ligand loss from adsorbed Mo(N(CH3)2)4 to adsorbed Mo(N(CH3)2)3 plus adsorbed N(CH3)2 on the (321) face of molybdenum precovered with 10.8 H per nm², A = 1.67 nm² by RPBE//rev-vdW-DF2 → energy of the transition state relative to the gas-phase reactant 0.78 eV